Simulation summary

With r²SCAN+rVV10, we obtain for the (411) surface plane of Bi<sub>4</sub>Ba<sub>3</sub>O<sub>12</sub> (Im-3m, No. 229) an E<sub>surf</sub> of 1.01 J m-2.